Calculated properties

tetragonal Y5Mg3 in P4/mmm, no. 123 by DFT-PBE → formation energy -0.07 eV per atom
monoclinic NaUWO6 in P21, no. 4 by r2SCAN+U → volume 14.0 Å³ per atom
orthorhombic WCr2RuRh6 in Amm2, no. 38 by DFT-r2SCAN → shear modulus 123 GPa, Young's modulus 318 GPa
Cs2Mn5O9 in P-3m1 by r2SCAN+U → formation energy -1.92 eV per atom
tetragonal GdRe4Si2 in P42/mnm, no. 136 by DFT-r2SCAN → volume 16.1 Å³ per atom
NaCaAs in F-43m by r2SCAN with spin-orbit coupling → spin splitting at the valence edge in r2SCAN 0.000 meV, Rashba coefficient of the valence edge in r2SCAN 0.00 eV Å, spin splitting at the conduction edge in r2SCAN 0.000 meV, Rashba coefficient of the conduction edge in r2SCAN 0.00 eV Å, valley splitting of the valence edge in r2SCAN 0.000 meV
cubic Cs6KO2I in Fm-3m, no. 225 by DFT-r2SCAN → formation energy -0.90 eV per atom
tetragonal Zr5Co4Sb5 in I-4m2, no. 119 by DFT-r2SCAN → density 7.86 g/cm³, energy above competing phases 45 meV/atom, cohesive energy 5.02 eV/atom, states at Fermi level 0.19 per eV per atom